H8 Sn1 Sr2 (C2/m), biaxial ε$_∥$ = -1%, (001) plane / DD-r2SCANH / calculated band gap E$_g$: 4.1 eV